[Stillinger-Weber (force field)] Cd2HgZnTe3S in Pmm2: G_VRH = 21.79 GPa, Hill-averaged Young's modulus = 57.34 GPa, highest phonon frequency at q = 0 for the cell used in the calculation = 392.7 cm-1, Hill-averaged Poisson ratio = 0.316, longitudinal sound velocity vl (polycrystalline) = 3.585 km s⁻¹, polycrystalline transverse sound velocity = 1.861 km s⁻¹
[PET-OMAD-S (machine-learned potential)] Pd3PtS4 in Fmmm: G_VRH = 20.76 GPa, Hill-averaged Young's modulus = 58.65 GPa, highest phonon frequency at q = 0 for the cell used in the calculation = 425.7 cm-1, formation energy referenced to the P42/mmc phases of PtS and PdS = -1.839 meV atom⁻¹, Hill-averaged Poisson ratio = 0.412, longitudinal sound velocity vl (polycrystalline) = 4.377 km s⁻¹